Computed values

At the HSE06 on r2SCAN geometries level, an O atom (bonded to 3 In and 1 Zn; 2.83 Å from the defect) at an O vacancy holding one H (charge +1; as H on metal; the missing O was bonded to 2 In and 2 Zn; nearest metals Zn at 2.0 Å, Zn at 2.0 Å, In at 2.1 Å, Zn at 3.2 Å and Ga at 3.3 Å) in a-InGaZnO₄ model prepared by cooling at 270 K/ps (remark: such values missed their lab check; a learned potential made the glass; includes a lasting rearrangement of the glass) shows a NQCC C_Q for ¹⁷O of 2.69 MHz.